[ωB97X-D3(BJ)] gaseous TeBr(NH2)⁻, doublet, anion of: amidobromotellurium: distance between Te and Br = 3.086 Å, distance between Te and N = 2.039 Å, ∠Br–Te–N = 81 °